Task: estimate the r2SCAN result for tetragonal Sc3In2Ga (P4/mmm, tetragonal).
Answer: mean Bader charge (Sc) 1.29 e, mean Bader charge (In) -1.20 e and mean Bader charge (Ga) -1.47 e

Q: What does r2SCAN give for monoclinic Pd2AuGa4 (C2/m, monoclinic)?
A: The reflectance (450 nm) is 59 %, the reflectance (550 nm) is 59 %, the reflectance (633 nm) is 64 % and the reflectance (650 nm) is 64 %.